{"compound": "interstitial H in a-InGaZnO4 cooled at a rate of 270 K ps⁻¹", "system": "168-atom sample no. 6", "method": "HSE", "remark": "a learned potential made the glass; the activation energy is too high, to judge by measurements", "long-range migration barrier from the deepest site (charge +1) [eV]": 1.36}
{"compound": "wet-etch step in which aqueous H3O⁺ hydrolyzes the Si-C bond of a Si(OH)3-CH2SiH3 cluster representing SiC or SiCO", "system": "2 further explicit waters, etchant at 1 mol/L, dissociative path", "method": "ωB97M-V/SMD//B3LYP-D4", "remark": "this method missed its lab check; probably too high, as the hydronium must stay beside the bond", "Gibbs energy barrier at 25 °C (largest rise from the reactants or any minimum reached first) [kJ/mol]": 150.6, "log10 of the Eyring rate per bond in s⁻¹ (25 °C, 1 mol/L of etchant)": -13.6, "log10 of the second-order Eyring rate constant per bond in L mol⁻¹ s⁻¹ (25 °C, dilute limit)": -13.6}
{"compound": "single gas-phase pair of neutral Se and La atoms", "system": "lowest electronic state found", "method": "scalar-relativistic r2SCAN", "highest occupied orbital energy (1.3 Å apart) [eV]": -2.95, "highest occupied orbital energy (1.4 Å apart) [eV]": -2.49, "highest occupied orbital energy (1.5 Å apart) [eV]": -2.78, "highest occupied orbital energy (1.6 Å apart) [eV]": -2.82, "highest occupied orbital energy (1.8 Å apart) [eV]": -3.08, "highest occupied orbital energy (2 Å apart) [eV]": -3.27}
{"compound": "Ni2Si", "space_group": "Pnma", "system": "O migration by the interstitial mechanism, at the highest saddle for diffusion in three dimensions, O next to 1 Si and 2 Ni", "method": "r²SCAN", "vibrational energy ħω of O in the fixed host (lower of two modes across the path) [meV]": 53, "vibrational energy ħω of O in the fixed host (higher of two modes across the path) [meV]": 90}